First-principles data

substitutional N on the O site in amorphous Ga-Zn-O (Ga:Zn = 1:5), at an O site originally bonded to Ga at 1.87 Å, Zn at 2.02 Å, Zn at 2.03 Å, Zn at 2.12 Å / r²SCAN (remark: a learned potential made the glass; not checked against measurements, and a related check on crystals missed; one site in one model) / (-/+) thermodynamic transition level above the valence band edge 0.35 eV
CH$_{3}$C(O)$_{2}$CHC(CH$_{3}$)O* → CH$_{3}$C(O)$_{2}$CHC(CH$_{2}$)O* + H* on Ru(10$\bar{1}$5) / harmonic transition-state theory on r²SCAN+rVV10//rev-vdW-DF2 (remark: the same calculation in rev-vdW-DF2 missed its lab check on barriers) / log10 of the forward rate constant in s⁻¹ at 200 °C 11.8 / log10 of the forward rate constant in s⁻¹ at 300 °C 11.9 / log10 of the forward rate constant in s⁻¹ at 400 °C 12.0 / log10 of the site-normalized backward rate constant in s⁻¹ at unit coverages, 300 °C 4.6
gaseous Mo(EtCp)(CO)⁻, triplet, anion of: carbonyl(ethylcyclopentadienyl)molybdenum / PBE0-D3(BJ)//ωB97X-D3(BJ) (remark: a ground state's spin is unsure) / relative electronic energy of the quintet state (triplet = 0) 0.01 eV
amorphous InGaZnO4 of low density (5.53 g/cm³), O atom (neighbours Ga at 1.84 Å (which has 4 O), Zn at 1.89 Å (4 O), Zn at 1.96 Å (4 O)), defect-free, quenched sample 1, 1 eV broadening, energy scale calibrated to ZnO's measured peak / r²SCAN with half a core hole (remark: not checked against measurements; a learned potential made the glass) / O K-edge XANES peak height (absolute cross section, peak 1 of 2) 1.16 Mb / O K-edge XAS peak cross-section (peak 2 of 2) 0.90 Mb
reaction PtCl(CO)* → PtCl* + CO* on Si-terminated PtSi(011) (axes b < a < c) / harmonic transition-state theory on r²SCAN+rVV10//rev-vdW-DF2 (remark: the same calculation in rev-vdW-DF2 missed its lab check on barriers) / log10 of the forward rate constant in s⁻¹ at 200 °C -2.6 / log10 of the forward rate constant in s⁻¹ at 300 °C 0.1 / log10 of the forward rate constant in s⁻¹ at 400 °C 2.0 / log10 of the site-normalized backward rate constant in s⁻¹ at unit coverages, 300 °C 9.3
beta-Si3N4 (space group P63/m), vacancy on N's site, 2c (on the threefold axis) N site, charge +1, no free-carrier scattering, 1e20 defects/cm³, averaged over directions / PBEsol (partly with r²SCAN force constants) + T-matrix and Boltzmann transport (remark: the same calculation in r2SCAN missed its lab check on dopants that give free carriers; the defect's scattering is probably a little low; this method makes the pure crystal's conductivity far too high; a defect's relative effect may be much too large; a lower structure may have been missed; this charge state may not be the stable one) / reduction in lattice thermal conductivity at 300 K 46 %
bare tungsten(110), MoOCl4 adsorbed on a full inhibitor layer of ethanol (bound by EtOH → C2H5O* + ½ H2; 6.7 per nm²), 1.48 nm² cell, gas at 10 Pa / transition-state theory on r²SCAN+rVV10 (remark: not checked against measurements; each molecule is taken to wait as the bound ion; the adsorbed precursor is ionized, so this holds only at about one per cell; with estimated vibrations) / log10 of the equilibrium site occupancy (fraction of sites) by the intact molecule at 400 °C, neglecting reactions 0.0
cleavage of chlorine from surface-bound MoOCl$_{2}$, with MoOCl and Cl both staying adsorbed, on Mo$_{3}$Si(110) terminated by silicon / rev-vdW-DF2 (remark: the saddle is mainly another motion than the bond's breaking) / TS Mo···Cl distance (bond cleavage) 2.75 Å / TS imaginary mode frequency with a frozen slab (absolute value) 45 1/cm / Bader charge on the adsorbate in the transition state (net) -1.63 e / zero-point vibrational energy correction to the forward reaction barrier -0.02 eV
Sn_Ga + H near the interface of amorphous Al$_{2}$O$_{3}$ on amorphous InGaZnO$_{4}$, 6.9 Å into the amorphous InGaZnO4 from interface 1 / r²SCAN (remark: one site in one model; shallow levels aren't counted; includes a wider rearrangement of the stack) / equilibrium charge state over the entire bandgap of amorphous InGaZnO$_{4}$ 2 e
the reaction MoI2* → MoI* + I* on Mo/N-terminated β-Mo2N(001) / rev-vdW-DF2 (remark: this method missed its lab check; the program warned about an electronic state) / activation barrier relative to the adsorbed reactant 0.07 eV
a-TiO$_{2}$ slab with 4.1 surface OH per nm², reaction O-H* + Ru(EtCp)2 → O-Ru(EtCp)* + EtCpH (Ru(EtCp)2 = bis(ethylcyclopentadienyl)ruthenium) at a full inhibitor layer of 3-hexyne (bound by hexyne + H* → C6H11*; 2.7 per nm²), 1.46 nm² cell, gas at 10 Pa / transition-state theory on HSE06-D3(BJ)//r²SCAN+rVV10 (remark: not checked against measurements; an unconfirmed saddle; one patch of a glass that a learned potential made; the separated products may be too high; with estimated vibrations) / log10 of the site-normalised net rate (s⁻¹) at 150 °C, parallel reactions not considered -37.0 / log10 of the site-normalised net rate (s⁻¹) at 250 °C, parallel reactions not considered -30.2 / log10 of the site-normalised net rate (s⁻¹) at 350 °C, parallel reactions not considered -25.6
gaseous BCl3(OH2), name: aquatrichloroboron / ωB97X-D3(BJ) / min. B-Cl distance (centre to ligand) 1.800 Å / maximum centre-to-ligand B–Cl distance 1.820 Å / B–O interatomic distance 1.672 Å / smallest chlorine–boron–chlorine angle 114 ° / maximum Cl-B-Cl angle 117 ° / min ∠Cl-B-O 103 °